DFT results

DFT (LDA) run on BaCu2Sn2 (space group C2/m, #12) finished: calculated band gap = 0.00 eV